Calculated properties

HSE03 gives SrPbTi$_{2}$O$_{6}$ (P4mm) (at 7.5 GPa) a calculated smallest direct gap of 2.847 eV.
SCAN predicts that calcite-type SrCO$_{3}$ (R$\bar{3}$c) (+3% uniaxial strain along [1-100], other dimensions held) has a calculated smallest direct gap of 5.222 eV.
HSE06 gives Sc$_{3}$InAl$_{2}$N$_{6}$ (C2) a calculated smallest direct gap of 2.900 eV.
PBE gives a sheet of SnSb2S2Te2 (-1% biaxial strain in its plane) a calculated smallest direct gap of 0.535 eV.